Simulation summary

yttrium gallium bromide Y3GaBr3 in Pm-3m / r²SCAN+rVV10 / mean atomic volume 27.4 A^3/atom
Sr-Hg-In compound Sr6HgIn4 in P4/mmm / DFT-r2SCAN / E_f -0.48 eV/atom
silver osmium oxide Ag2Os3O9 in Im-3 / DFT-r2SCAN / E_f -0.83 eV/atom
CuGa4As3S2 in I-4m2 / DFT-HSE06 / E_f -0.53 eV/atom
LiDy2Rh2Bi2 in P-4m2 / a learned potential, quasi-harmonic to first order, on a structure that the potential relaxed and DFT didn't / orientationally averaged coefficient of linear thermal expansion α at 300 K from a machine-learned interatomic potential 13.2 ppm/K / average linear CTE (300–1000 K, MLIP) 13.5 ppm/K / Grüneisen parameter γ at 300 K (MLIP) 1.99 / (∂P/∂T)_V at 300 K from a machine-learned interatomic potential 3.76 MPa/K / axial thermal expansivity along a at T = 300 K using a machine-learned force field 12.8 ppm/K / linear thermal expansivity parallel to b at T = 300 K (machine-learned force field) 12.8 ppm/K
PtSiS in Pmn21 / r²SCAN, of the electrons alone, at long wavelengths / index of refraction 3.699 / birefringence 0.118
ThVB4 in Cmmm / DFT-r2SCAN / maximum magnetic moment on an individual atom 0.99 Bohr magnetons / magnetization 0.00 T / absolute DOS spin polarization at EF 0.0 % / energetic preference for ferromagnetism over the lowest-lying alternative ordering -58 meV per magnetic atom
barium lead arsenide BaPb2As2 in R-3m / rev-vdW-DF2 / E_f -0.58 eV/atom
Ti2ReTc5 in R-3m / DFT-r2SCAN / magnetic moment per atom 0.00 Bohr magnetons per atom
Cs2LiCoF6 in P-3m1 / r²SCAN+U / mean atomic volume 16.4 A^3/atom
1T'-TaTe2 in C2/m / DFT-r2SCAN / vF (rms) 4.06 10⁵ m/s / difference between the maximum and minimum plasma frequencies (r2SCAN) 2.08 eV
lithium copper sulfide LiCu3S8 in C2/m / DFT-r2SCAN / ratio of the second-largest to the largest principal plasma energy 0.86 / ⟨ε2^inter⟩ (λ = 800–2500 nm) 12.0 / mean absorption cross section per unit volume of a small sphere in water at wavelengths from 700 to 1350 nm 17.7 μm² per μm³ / mean absorption cross section per unit volume of a small sphere in water at wavelengths from 400 to 700 nm 25.2 μm² per μm³
zinc molybdenum oxide ZnMoO4 in Fd-3m / DFT-r2SCAN / electronic contribution to the dielectric constant 3.84 / minimum optical vibrational frequency 87 cm^-1 / ω_max(Γ) with LO–TO splitting 984 cm^-1 / spectral width with ε′ < 0 between 770 and 1250 cm⁻¹ 116 cm^-1
W-Ga-Al compound WGaAl4 in P6_322 / DFT-PBEsol / resistivity of a square wire of width 8 nm at 300 K 32.3 μΩ·cm
PdSbTe in P213 / DFT-r2SCAN / total solar absorptance of a smooth, flat surface 43 % / −Re(ε)/Im(ε) at a wavelength of 633 nm 0.00 / reflectance R at λ = 633 nm 53 % / luminous transmittance in daylight (10 nm film) 20 %
Ba3TiGe2O9 in C2/c / r²SCAN+rVV10 / E_f -2.81 eV/atom